Q: What does r2SCAN+rVV10 give for rhombohedral La1 Rb1 Se2 in R3̄m, no. 166?
A: The density is 4.72 g cm⁻³, the energy relative to the most stable decomposition products is -141 meV/atom and the cohesion energy is 4.70 eV atom⁻¹.

Q: What does VASP (PBEsol with hybrid band edges) give for GaAs, doped with 10^17 cm⁻³ Be, grown at 950 °C with anion share 0.4 and 10^−1 bar of hydrogen, annealed at 550 °C?
A: The log₁₀ of the free-hole density n_h in cm⁻³ is 16.99, the acceptor depth is 0.0202 eV and the supersaturation (μ − μ_sat) is -1.45 eV.

Task: estimate the DFT-HSE06 result for monoclinic Br2 N2 Ti1 Zr1 in P2/c, no. 13.
Answer: computed energy band gap 2.2 eV

Task: estimate the DFT code (PBEsol) result for TiN: the TiN(001) surface with 1 Cl, 1 O and 1 H added, and 1 Ti removed, structure cb89a4.
Answer: energy relative to the initial configuration -1.07 eV

Task: estimate the DFT code (r2SCAN, Freysoldt) result for threefold vacancy beside La in HfO2 at Δμ(O) = −3.8 eV.
Answer: relaxation energy (1st e⁻) 0.901 eV, optical trap depth of the first electron 2.58 eV and E_b 1.16 eV

Task: estimate the DFT-r2SCAN result for orthorhombic Pt1 Y1 Zn1 in Pnma, no. 62.
Answer: magnetic moment per atom 0.0 μ_B/atom

Q: What does r2SCAN+rVV10 give for the (10-12) surface of AgScSe2 in P-3m1?
A: The surface formation energy is 0.5 J/m^2.

Q: What does DFT-r2SCAN give for the (111) surface of Y2RuPd in Fm-3m?
A: The work function Φ is 3.2 eV.

Q: What does DFT-r2SCAN give for Si: silicon with 1 B and 1 H added, and 3 Si removed, structure 3a16ed?
A: The energy relative to the initial configuration is -1.85 eV.

Q: What does DFT-r2SCAN give for trigonal B4 Br1 K1 O6 in P3, no. 143?
A: The V/N is 20 A^3/atom.

Task: estimate the optB86b-vdW result for rhombohedral thorium monochloride in R3̄m, no. 166.
Answer: ΔE_f -1.3 eV atom⁻¹

Task: estimate the r2SCAN+rVV10 result for NaZnP in P4/nmm.
Answer: V/N 18 A^3/atom

Q: What does counterpoise-corrected MP2/CBS with CCSD(T) correction for pairs and strains give for (HF)(HCl)4?
A: The binding energy per molecule is 12.4 kJ mol⁻¹.

Q: What does DFT-r2SCAN give for orthorhombic Al1 La2 Ru2 (013) in Immm, no. 71?
A: The surface formation energy is 1.0 J/m^2.

Task: estimate the r2SCAN+rVV10 result for tetragonal indium orthoarsenate in I4₁/a, no. 88.
Answer: computed smallest valence-to-conduction band separation at the same k-point 2.38 eV

Task: estimate the DFT-r2SCAN result for spinel magnesium gallium oxide.
Answer: ΔE_f -2.4 eV atom⁻¹